{"compound": "In3Bi", "space_group": "I4/mmm, no. 139", "method": "hybrid DFT (HSE06)", "calculated band gap [eV]": 0.00}